DFT results

rev-vdW-DF2 gives an ordered monolayer of the carboxylic acid C12H25NO2 (R-COOH → RCOO* + ½ H2, R = 11-aminoundecyl) on bare NiAl(110) (remark: not checked against measurements; a small difference, which magnifies errors) an incremental reaction energy per added molecule (3.46 → 4.33 nm⁻², negative if exothermic) of -3.0 eV. BEEF-vdW on rev-vdW-DF2 geometries gives an ordered monolayer of the thiol C11H24S (R-SH → RS* + ½ H2, R = undecyl) on (111) face of bare aluminum (remark: not checked against measurements; a thicker slab binds a little more weakly; a small difference, which magnifies errors) an incremental reaction energy per added molecule (3.63 → 4.15 nm⁻², negative if exothermic) of -1.0 eV and an incremental reaction energy per added molecule (4.15 → 4.84 nm⁻², negative if exothermic) of -0.6 eV. BEEF-vdW on rev-vdW-DF2 geometries predicts that an ordered monolayer of the sulfonic acid C6H6O3S (R-SO3H → RSO3* + H*, R = phenyl, H* on a surface anion) on bare tetragonal SrTiO3(001), SrO-ended (remark: not checked against measurements; a small difference, which magnifies errors) has an incremental reaction energy per added molecule (2.20 → 3.30 nm⁻², negative if exothermic) of -2.9 eV. optB88-vdW on rev-vdW-DF2 geometries predicts that an ordered monolayer of the carboxylic acid C12H25NO2 (R-COOH → RCOO* + ½ H2, R = 11-aminoundecyl) on (111) face of bare rhodium (remark: not checked against measurements; a small difference, which magnifies errors) has an incremental reaction energy per added molecule (4.02 → 4.60 nm⁻², negative if exothermic) of -2.1 eV and an incremental reaction energy per added molecule (4.60 → 5.36 nm⁻², negative if exothermic) of -2.1 eV. rev-vdW-DF2 gives an ordered monolayer of the carboxylic acid C12H22O2 (R-COOH → RCOO* + ½ H2, R = undec-10-enyl) on (111) face of bare platinum (remark: not checked against measurements; a small difference, which magnifies errors) an incremental reaction energy per added molecule (3.75 → 4.28 nm⁻², negative if exothermic) of -1.4 eV and an incremental reaction energy per added molecule (4.28 → 5.00 nm⁻², negative if exothermic) of -0.9 eV. r²SCAN+rVV10 on rev-vdW-DF2 geometries gives an ordered monolayer of C6H6O (R-OH → RO* + H*, R = phenyl, H* on a surface anion) on bare (110) surface of RuO2 (remark: not checked against measurements; r2SCAN+rVV10's magnetism here may be an artefact; a small difference, which magnifies errors; at one density or more, without spin, though the layer may be magnetic) an incremental reaction energy per added molecule (2.55 → 3.40 nm⁻², negative if exothermic) of -1.2 eV and an incremental reaction energy per added molecule (3.40 → 5.10 nm⁻², negative if exothermic) of -1.2 eV. BEEF-vdW on rev-vdW-DF2 geometries gives an ordered monolayer of the alcohol C4H10O (R-OH → RO* + H*, R = butyl, H* on a surface anion) on uncoated rutile-phase SnO2(110) (remark: not checked against measurements; sensitive to the slab's thickness; a small difference, which magnifies errors) an incremental reaction energy per added molecule (2.33 → 3.11 nm⁻², negative if exothermic) of -1.3 eV. r²SCAN+rVV10 on rev-vdW-DF2 geometries gives an ordered monolayer of the alkyne C6H10 (C-H* + R-C≡CH → C-CH=CHR*, R = butyl) on diamond(111), with one H on each top C atom (remark: not checked against measurements; a small difference, which magnifies errors) an incremental reaction energy per added molecule (3.65 → 4.56 nm⁻², negative if exothermic) of -1.7 eV and an incremental reaction energy per added molecule (4.56 → 5.21 nm⁻², negative if exothermic) of -1.6 eV. r²SCAN+rVV10 on rev-vdW-DF2 geometries predicts that an ordered monolayer of the phosphonic acid C12H11O3P (R-PO(OH)2 → RPO3H* + H*, R = biphenyl-4-yl, H* on a surface anion) on bare (10-10) surface of AlN (remark: not checked against measurements; a small difference, which magnifies errors; at one density or more, protons moved, so the layer isn't quite the equation's product; at one density or more, the molecules pull a cation off the surface, and may etch it) has an incremental reaction energy per added molecule (3.24 → 4.32 nm⁻², negative if exothermic) of -3.5 eV. BEEF-vdW on rev-vdW-DF2 geometries gives an ordered monolayer of the carboxylic acid C12H25NO2 (R-COOH → RCOO* + ½ H2, R = 11-aminoundecyl) on bare Ag(111) (remark: not checked against measurements; a small difference, which magnifies errors) an incremental reaction energy per added molecule (3.97 → 4.63 nm⁻², negative if exothermic) of -1.2 eV and an incremental reaction energy per added molecule (4.63 → 5.56 nm⁻², negative if exothermic) of 0.1 eV. r²SCAN+rVV10 on rev-vdW-DF2 geometries predicts that an ordered monolayer of the alkyne C10H18 (R-C≡CH → RCC* + ½ H2, R = octyl) on bare Ta(110) (remark: not checked against measurements; a small difference, which magnifies errors) has an incremental reaction energy per added molecule (3.72 → 4.35 nm⁻², negative if exothermic) of -4.7 eV and an incremental reaction energy per added molecule (4.35 → 5.21 nm⁻², negative if exothermic) of -3.5 eV. optB88-vdW on rev-vdW-DF2 geometries predicts that an ordered monolayer of the silanetriol C7H10O3Si (O-H* + R-Si(OH)3 → O-Si(OH)2R* + H2O, R = benzyl) on 4H-SiC(0001), with one OH on each top Si atom (remark: not checked against measurements; on the hexagonally stacked one of this polytype's two terraces; the silanes aren't cross-linked; a small difference, which magnifies errors) has an incremental reaction energy per added molecule (3.49 → 4.07 nm⁻², negative if exothermic) of -0.3 eV and an incremental reaction energy per added molecule (4.07 → 4.88 nm⁻², negative if exothermic) of 3.2 eV. optB88-vdW on rev-vdW-DF2 geometries predicts that an ordered monolayer of the sulfonic acid C18H38O3S (R-SO3H → RSO3* + H*, R = octadecyl, H* on a surface anion) on bare (10-10) surface of GaN (remark: not checked against measurements; a small difference, which magnifies errors) has an incremental reaction energy per added molecule (2.43 → 3.04 nm⁻², negative if exothermic) of -6.1 eV and an incremental reaction energy per added molecule (3.04 → 4.06 nm⁻², negative if exothermic) of -5.1 eV. BEEF-vdW on rev-vdW-DF2 geometries predicts that an ordered monolayer of the carboxylic acid C13H10O2 (R-COOH → RCOO* + H*, R = biphenyl-4-yl, H* on a surface anion) on pristine (10-10) surface of wurtzite ZnO (remark: not checked against measurements; a small difference, which magnifies errors) has an incremental reaction energy per added molecule (2.39 → 2.98 nm⁻², negative if exothermic) of -3.0 eV and an incremental reaction energy per added molecule (2.98 → 3.98 nm⁻², negative if exothermic) of -1.2 eV. r²SCAN+rVV10 on rev-vdW-DF2 geometries gives an ordered monolayer of the phosphonic acid C11H26NO3P (R-PO(OH)2 → RPO3H* + H*, R = 11-aminoundecyl, H* on a surface anion) on uncoated rutile-phase TiO2(110) (remark: not checked against measurements; sensitive to the slab's thickness; a small difference, which magnifies errors; at one density or more, protons moved, so the layer isn't quite the equation's product) an incremental reaction energy per added molecule (2.61 → 3.49 nm⁻², negative if exothermic) of -3.0 eV. r²SCAN+rVV10 on rev-vdW-DF2 geometries gives an ordered monolayer of the phosphonic acid C11H23O3P (R-PO(OH)2 → RPO3H* + H*, R = undec-10-enyl, H* on a surface anion) on bare (001)-oriented monoclinic WO3 surface (remark: not checked against measurements; a small difference, which magnifies errors; at one density or more, protons moved, so the layer isn't quite the equation's product) an incremental reaction energy per added molecule (1.84 → 3.69 nm⁻², negative if exothermic) of -2.8 eV. r²SCAN+rVV10 on rev-vdW-DF2 geometries gives an ordered monolayer of the thiol C8H18S (R-SH → RS* + ½ H2, R = octyl) on bare WC(0001), ending in W (remark: not checked against measurements; a small difference, which magnifies errors) an incremental reaction energy per added molecule (3.90 → 4.55 nm⁻², negative if exothermic) of -2.6 eV and an incremental reaction energy per added molecule (4.55 → 5.47 nm⁻², negative if exothermic) of -0.9 eV. optB88-vdW on rev-vdW-DF2 geometries predicts that an ordered monolayer of the amine C6H7N (R-NH2 → RNH2*, R = phenyl) on (110) face of bare molybdenum (remark: not checked against measurements; a small difference, which magnifies errors; at one density or more, a ring has leant over, and binds through its carbons) has an incremental reaction energy per added molecule (3.58 → 4.09 nm⁻², negative if exothermic) of -0.6 eV. optB88-vdW on rev-vdW-DF2 geometries gives an ordered monolayer of the sulfonic acid C18H38O3S (R-SO3H → RSO3* + ½ H2, R = octadecyl) on bare (110) surface of RuAl (remark: not checked against measurements; r2SCAN+rVV10's magnetism here may be an artefact; a small difference, which magnifies errors) an incremental reaction energy per added molecule (3.19 → 3.99 nm⁻², negative if exothermic) of -4.0 eV. BEEF-vdW on rev-vdW-DF2 geometries gives an ordered monolayer of the phosphonic acid C4H11O3P (R-PO(OH)2 → RPO3H* + ½ H2, R = butyl) on bare CoSi2(111), ending in a Si-Co-Si trilayer (remark: not checked against measurements; a small difference, which magnifies errors; at one density or more, a packing that reacted further is lower, so the layer may not last; at one density or more, a proton has passed between the heads, so the equation gives their average form; at one density or more, includes a rearrangement of the surface) an incremental reaction energy per added molecule (3.28 → 4.10 nm⁻², negative if exothermic) of -2.1 eV. BEEF-vdW on rev-vdW-DF2 geometries predicts that an ordered monolayer of the thiol C10H5F17S (R-SH → RS* + H*, R = 1H,1H,2H,2H-perfluorodecyl, H* on a surface anion) on hexagonal La2O3, clean (0001) surface (remark: not checked against measurements; a small difference, which magnifies errors; at one density or more, includes a rearrangement of the surface) has an incremental reaction energy per added molecule (2.49 → 2.99 nm⁻², negative if exothermic) of -1.1 eV and an incremental reaction energy per added molecule (2.99 → 3.74 nm⁻², negative if exothermic) of -2.6 eV. rev-vdW-DF2 gives an ordered monolayer of the phosphonic acid C18H39O3P (R-PO(OH)2 → RPO3* + H2, R = octadecyl) on (111) face of bare iridium (remark: not checked against measurements; a thicker slab probably binds a little more strongly; a small difference, which magnifies errors) an incremental reaction energy per added molecule (3.93 → 4.49 nm⁻², negative if exothermic) of -2.7 eV and an incremental reaction energy per added molecule (4.49 → 5.24 nm⁻², negative if exothermic) of -1.6 eV. rev-vdW-DF2 predicts that an ordered monolayer of the alcohol C18H38O (R-OH → RO* + ½ H2, R = octadecyl) on bare TiN(100) (remark: not checked against measurements; a small difference, which magnifies errors) has an incremental reaction energy per added molecule (3.20 → 3.74 nm⁻², negative if exothermic) of -3.1 eV and an incremental reaction energy per added molecule (3.74 → 4.48 nm⁻², negative if exothermic) of -2.8 eV. BEEF-vdW on rev-vdW-DF2 geometries gives an ordered monolayer of the carboxylic acid C13H26O2 (R-COOH → RCOO* + ½ H2, R = dodecyl) on (0001) face of bare rhenium (remark: not checked against measurements; a small difference, which magnifies errors) an incremental reaction energy per added molecule (3.81 → 4.36 nm⁻², negative if exothermic) of -2.0 eV and an incremental reaction energy per added molecule (4.36 → 5.08 nm⁻², negative if exothermic) of -0.7 eV.